DFT results

HSE06 run on Ta3Nb4Mo in No. 229 finished: K0 = 200 GPa
HISS+SOC run on In4NPAs2 in No. 6 finished: calculated E_gap (HOMO-LUMO) = 0.088 eV
PBE0-1/3+SOC run on Ga7As5Sb2 in No. 44, P substitutional on Sb, on 1 of 4 sublattice sites finished: calculated largest spacing between adjacent energy levels near the Fermi level = 1.951 eV, calculated E_gap (HOMO-LUMO) = 1.951 eV
GAM run on spinel zinc gallium oxide in No. 227, Se substitutional on Ga, on 1 of 8 sublattice sites (remark: doubtful: it includes the strain energy of another functional's geometry) finished: ΔE_sub = 6.00 eV
LDA run on Au2Sn3(10-11) in No. 167, 11.7 Å slab finished: electron work function = 4.68 eV
HSE06 run on thallium(III) oxychloride, S substitutional on Cl in a sheet, on 1 of 8 sublattice sites finished: calculated largest spacing between adjacent energy levels near the Fermi level = 1.771 eV, calculated E_gap (HOMO-LUMO) = 1.771 eV, total magnetic moment per cell = 1 Bohr magnetons, maximum local spin moment = 0.784 Bohr magnetons
HSE06 run on La8Ge3Se5 in No. 166 finished: D(E) averaged from about 0.4 eV below to about 0.4 eV above EF = 0.234 states/eV per atom
BEEF-vdW run on TiTaAl2 in No. 123, Ga substitutional on Al, on 1 of 16 sublattice sites finished: D(E) averaged from about 0.4 eV below to about 0.4 eV above EF = 0.623 states/eV per atom
vdW-DF2 run on Al7As5Sb2 in No. 160, neutral As vacancy (site 3 of 5), supercell size: 42 atoms (remark: doubtful: the moment doesn't fit the electron count, so bands are partly filled on this k-mesh) finished: total magnetic moment per cell = 0.833 Bohr magnetons, maximum local spin moment = 0.054 Bohr magnetons
PET-MAD-S 1.6 (machine-learned potential) run on Sc3AgIn2 in No. 123 finished: C44 = 43.70 GPa, ν (Hill average) = 0.328, polycrystalline P-wave velocity = 4.228 km s⁻¹, transverse elastic wave velocity in the polycrystal = 2.141 km s⁻¹, Debye temperature from elastic wave velocities = 256.6 K
PBEsol run on Hg3ZnTe4 in R3m, (11-20) surface, 6.8 Å film finished: γ_surf = 0.21 J/m^2
r2SCAN run on In5GaP3As3 in No. 6, neutral Ga antisite on the In site (site 5 of 5), supercell size: 24 atoms finished: mean outward relaxation of the nearest neighbours around the defect = -0.120 Å, max. displacement of host atoms = 0.145 Å
BEEF-vdW run on Ba5Sr4Mg(101) in No. 123, 17.2 Å slab (remark: doubtful: it includes the strain energy of another functional's geometry) finished: γ_surf = 0.43 J/m^2
PBEsol run on ordered Cd0.4Zn0.6Se(100) in No. 119, 6.1 Å slab finished: calculated band gap = 1.56 eV
r2SCAN run on indium(II) sulfide, freestanding sheet finished: E_vac − E_VBM = 6.61 eV
PBEsol run on Pd5Te in No. 65, neutral Pd vacancy (site 1 of 3), supercell size: 36 atoms finished: D(E) averaged from about 0.4 eV below to about 0.4 eV above EF = 0.779 states/eV per atom
PBEsol run on Y6Au5Sn in No. 65 finished: D(E) averaged from about 0.4 eV below to about 0.4 eV above EF = 0.735 states/eV per atom, Voigt–Reuss–Hill shear modulus = 29.30 GPa, aggregate Young's modulus Y (VRH) = 79.30 GPa, ν (Hill average) = 0.353, polycrystalline P-wave velocity = 3.616 km s⁻¹, transverse elastic wave velocity in the polycrystal = 1.723 km s⁻¹
r²SCAN+D3(BJ) run on HfZrTi2S8 in No. 12, freestanding sheet, 1-layer slab finished: E_vac − E_VBM = 6.42 eV
PBEsol run on ordered Ga0.5Al0.5N(010) in No. 8, 6.3 Å slab finished: γ_surf = 2.12 J/m^2
PBEsol run on Ca5Ge3 in No. 140, neutral He in an interstitial position, Ge-rich limit, 32-atom supercell finished: formation enthalpy = 0.49 eV
PBEsol run on Pb5S2SeTe2(010) in No. 44, 6.2 Å slab finished: E_vac − E_VBM = 4.38 eV
PET-OMat-S (machine-learned potential) run on SrRh2Ga2 in I4/mmm, (100) surface, 8.6 Å film finished: γ_surf = 1.24 J/m^2
SevenNet-0 (machine-learned potential) run on Ti3MoGa2 in P4/mmm finished: E_f = -0.44 eV per atom
HSE06 run on TaCu, (101)-oriented film, ≈10-Å-thick layer, film plane {221} in the underlying cubic frame, outermost Cu exchanged for Al finished: calculated band gap = 0.00 eV
MEAM (force field) run on Mg5Y(10-10) in No. 155, 6.4 Å slab finished: γ_surf = 0.85 J/m^2
r²SCAN+D3(BJ)-ATM run on Sr2Mg6Zn3(10-10) in No. 189, 7.4 Å slab finished: calculated band gap = 0.00 eV
optB86b-vdW+SOC run on UHg2 in P6/mmm, (11-20) surface, 5.1 Å film finished: calculated band gap = 0.00 eV
HSE06 run on Pd8In2Bi in No. 65, Zn substitutional on In, on 1 of 6 sublattice sites finished: ΔE_sub = 0.83 eV
PBEsol run on CaZn2GaSi, (100)-oriented film, film thickness ~8 Å, plane indexed on the ordered lattice, Ba replacing the outermost Ca atoms finished: electron work function = 3.39 eV
OFR2 run on NbCr2Se6 in No. 12 (remark: doubtful: it includes the strain energy of another functional's geometry) finished: E_f = -0.69 eV per atom
PET-OMat-S (machine-learned potential) run on YbCeSe3(110) in No. 63, 7.6 Å slab finished: γ_surf = 0.66 J/m^2
r2SCAN run on IrNiSn4(101) in No. 123, 3.6 Å slab finished: calculated band gap = 0.00 eV